{"formula": "PtSTe", "sg": "P21/m", "xc": "TM", "remark": "doubtful: it includes the strain energy of another functional's geometry", "energy of formation [eV per atom]": -0.33}
{"formula": "Mn12W2CrFe", "sg": "Imm2", "xc": "GGA-PBEsol", "volume [Å³ per atom]": 11.4}